Simulation summary

GGA-PBEsol run on WSe2, sheet finished: conduction band minimum below the vacuum level = 3.47 eV
HSE06 hybrid DFT run on MnMgSSe, sheet (remark: not the ground state; doubtful) finished: conduction band minimum below the vacuum level = 3.40 eV
GGA-PBE run on WMoS4, sheet finished: conduction band minimum below the vacuum level = 4.12 eV
PBE+D3(BJ) run on GeSSe, sheet, +1% biaxial strain in its plane (remark: doubtful) finished: conduction band minimum below the vacuum level = 5.88 eV
HSE06 hybrid DFT run on Hf2TiS3Se3, ultrathin sheet, on the lattice of Hf2ZrS3Se3 finished: conduction band minimum below the vacuum level = 5.05 eV
GGA-PBE run on CaZnCl4, sheet, +0.75% biaxial strain in its plane finished: conduction band minimum below the vacuum level = 3.89 eV
GGA-PBE run on Mo2SeS3, sheet finished: conduction band minimum below the vacuum level = 4.12 eV
GGA-PBEsol run on Pt2Se3S, sheet finished: conduction band minimum below the vacuum level = 4.39 eV
HSE06 hybrid DFT run on NbRhS4, sheet finished: conduction band minimum below the vacuum level = 5.46 eV
HSE06 hybrid DFT run on HfZrSnSe6, ultrathin sheet finished: conduction band minimum below the vacuum level = 5.61 eV
GGA-PBEsol run on GeSb2Se2Te2, ultrathin sheet (remark: doubtful) finished: conduction band minimum below the vacuum level = 4.67 eV
PBEsol+D3 run on copper(I) chloride, ultrathin sheet finished: conduction band minimum below the vacuum level = 3.77 eV
HSE06@PBE run on Sb2Se2Te, ultrathin sheet, +0.8% biaxial strain in its plane (remark: doubtful) finished: conduction band minimum below the vacuum level = 4.60 eV
GGA-PBE run on Mo3WS4Se4, sheet (remark: doubtful) finished: conduction band minimum below the vacuum level = 3.52 eV
GGA-PBEsol run on Bi3GaTe6, ultrathin sheet, on the lattice of Bi3SbTe6 finished: conduction band minimum below the vacuum level = 4.95 eV
HSE06 hybrid DFT run on Sb4S3SeTe2, ultrathin sheet, +1% uniaxial strain along a shortest lattice vector (remark: doubtful) finished: conduction band minimum below the vacuum level = 4.45 eV